* HfTa<sub>2</sub>Ge<sub>2</sub> [P4/mbm, No. 127]: hybrid DFT (HSE06) (remark: doubtful: it includes the strain energy of another functional's geometry) formation energy -0.53 eV per atom
* SrSn<sub>4</sub> [Cmcm, No. 63]: DFT (PBEsol) (remark: doubtful: it relaxed to a cell whose proportions differ from the given one's by over 8%) formation energy -0.39 eV per atom
* PtPdSe<sub>3</sub>S [Cm, No. 8]: TPSS (remark: doubtful: it includes the strain energy of another functional's geometry) formation energy -0.24 eV per atom
* Nb<sub>4</sub>AlSiC<sub>2</sub> [P-6m2, No. 187]: MACE-MPA-0 (machine-learned potential) formation energy -0.57 eV per atom
* YSeO<sub>3</sub>F [P2<sub>1</sub>/c, No. 14]: SevenNet-0+D3(BJ) (machine-learned potential) formation energy -2.47 eV per atom
* Zr2PS2 [R-3m], sheet, 1 layer: rVV10 formation energy -1.47 eV per atom
* NaLi<sub>3</sub>Au<sub>4</sub>Br<sub>8</sub> [R-3m, No. 166]: PET-OMat-S (machine-learned potential) formation energy -0.92 eV per atom
* Ga<sub>3</sub>AlN<sub>3</sub>P [R3m, No. 160]: DFT-LDA formation energy -0.68 eV per atom
* YLuS<sub>3</sub> [Cmcm, No. 63]: DFT (r2SCAN) formation energy -2.39 eV per atom
* MgPb<sub>4</sub>S<sub>4</sub>Se [Imm2, No. 44]: hybrid DFT (HSE06) (remark: doubtful: it includes the strain energy of another functional's geometry) formation energy -0.71 eV per atom
* LaNiGe [P6<sub>3</sub>/mmc, No. 194]: r²SCAN+rVV10 formation energy -0.75 eV per atom
* wurtz-stannite AgCd<sub>2</sub>GaSe<sub>4</sub> [Pmn2<sub>1</sub>, No. 31]: PET-OMAD-S+D3(BJ) (machine-learned potential) formation energy -0.41 eV per atom